Simulation summary

Compound & Space group & Case & Theory & Work function φ [eV] \\
\hline
IrPTe & - & (100) surface slab, thickness t ≈ 10 Å (ordered-cell indices), Se substitution at the outermost Te sites & optB86b-vdW & 5.1 \\
OY(112̄0) slab & R3̄m, #166 & film thickness 10.7 Å & HISS+SOC & 2.6 \\
AlHfNiPd(112̄0) slab & P6̄m2, #187 & film thickness 4.1 Å & DFT-r2SCAN & 4.4 \\
MoNi₂Zn(110) slab & P4/mmm, #123 & film thickness 11.1 Å & BEEF-vdW & 4.6 \\
CaScSe2 & R-3m & (10-10) surface, 6.8 Å film & DFT (LDA) & 3.7 \\
C₃GeSi₃Sn(010) slab & Amm2, #38 & film thickness 17.2 Å & optPBE-vdW & 5.0 \\
CaPtPdIn & F-43m & (110) surface, 9.4 Å film & r²SCAN+SOC & 3.1 \\
InMg₃Zn₂ & - & (110) surface slab, thickness t ≈ 9 Å (ordered-cell indices), Li substitution at the outermost Mg sites & DFT-HSE06 & 3.7 \\